Task: estimate the r2SCAN+U result for Ba<sub>4</sub>Cu<sub>2</sub>Sc<sub>2</sub>O<sub>9</sub> (space group Fmmm, orthorhombic).
Answer: formation energy per atom -2.76 eV atom⁻¹